Simulation summary

formula  theory  minimum interfacial distance [Å]  interfacial dipole [eV]
orthorhombic IrGe(001) on cubic BAs(110)  r2SCAN+rVV10  2.03  -0.46